First-principles data

HSE06@PBE run on Ge2OF2 (#12), -1.5% biaxial strain in the (001) plane finished: theoretical E_g^dir = 4.274 eV
DFT (PBE) run on TaScO4 (#115) finished: theoretical E_g^dir = 2.976 eV
HSE06 hybrid DFT run on Al4InP5 (#160) finished: theoretical E_g^dir = 2.846 eV
DFT (PBEsol) run on SnHfGe4Si2O16 (#8), -1% biaxial strain in the (100) plane finished: theoretical E_g^dir = 2.257 eV